formula & symmetry & case & experiment & functional & result \\
\hline
SrCaPBr & - & (110)-cut slab, film thickness ~9 Å, plane indexed on the ordered lattice & - & DFT (PBEsol) & a-axis length 5.847 angstrom; lattice parameter b 6.123 angstrom; average nearest-neighbor distance 2.924 angstrom; vertical distance between the top and bottom atoms 6.258 angstrom \\
La$_2$ScInO$_6$ & P2$_1$/c & - & - & DFT (PBEsol) & a-axis length 5.668 angstrom; lattice parameter b 5.853 angstrom; c lattice constant 9.907 angstrom; density 6.571 g/cc; average nearest-neighbor distance 2.154 angstrom; cell angle beta (conventional cell) 124.9 degrees \\
NbSiC$_2$ & P3m1 & Ga incorporated on the Si sublattice (Ga$_\text{Si}$) (site 2 of 2), 12.5% Ga doping & - & DFT-LDA & a-axis length 3.201 angstrom; c lattice constant 10.80 angstrom; relative change in volume per atom 1.344 % \\
ordered Sc$_2$S$_{1.5}$Se$_{1.5}$ & - & Cd incorporated on the Sc sublattice (Cd$_\text{Sc}$) (next to 4 S and 2 Se) in a sheet, 1 in every 8 substituted & - & DFT (PBE) & a-axis length 3.851 angstrom; lattice parameter b 6.580 angstrom; vertical distance between the top and bottom atoms 6.415 angstrom; mean dopant–neighbour distance over the 6 closest atoms 3.042 angstrom; relative change in area per atom 0.927 % \\
rutile-type SiO$_2$ & - & -3.6% biaxial strain in the (001) plane & unstrained SiO2 (stishovite, P42/mnm): a = 4.178 Å (296 K, X-ray diffraction) & DFT (PBE) & a-axis length 4.081 angstrom; c lattice constant 2.750 angstrom \\
CoPt$_2$NiSi$_2$ & R3m & - & - & DFT (PBEsol) & a-axis length 3.827 angstrom; c lattice constant 19.09 angstrom; density 11.60 g/cc; average nearest-neighbor distance 2.282 angstrom; minimum atomic pair distance r$_{min}$ 2.228 angstrom \\
CdCl$_2$ & P$\bar{3}$m1 & - & CdCl2 (hexagonal, R-3m): density 4.047 g/cm³ (298 K) & PBE+D3(BJ) & a-axis length 3.854 angstrom; density 4.056 g/cc; average nearest-neighbor distance 2.652 angstrom; avg. distance from Cd to its 6 NNs 2.652 angstrom \\
ZrPtSi & F$\bar{4}$3m & - & - & DFT (PBEsol) & a-axis length 6.068 angstrom \\